DFT results

Crystal; System; Functional; Remark; Dopant segregation energy ΔE_seg from the slab centre (negative when favoured) [eV per Gd]
self-standing CeO2(111) film of 6 cationic layers derived from the bulk Fm-3m fluorite structure; 1×2 supercell, non-passivated, 2 Gd_Ce and 1 V_O in each 102 Å² cell, dopants placed in the outermost cation layer; PBEsol on r2SCAN+rVV10 geometries; the same calculation in r2SCAN+rVV10 missed its lab check; -0.100